4H-SiC, magnesium–phosphorus complex (Mg_Si–P_Si), 4H polytype, charge +1, spin 1, on the quasi-cubic site of Si and the quasi-cubic site of Si, about C1 symmetry, nucleus: Si with 4 C at 1.85 to 1.89 Å, 3.77 Å from the atom with the most spin; PBEsol on HSE06 geometries (remark: the isotropic part lacks core polarization); Fermi-contact hyperfine coupling a for silicon-29: 8.49 MHz; anisotropic part b of the silicon-29 hyperfine interaction (where A∥ = a + 2b): 0.20 MHz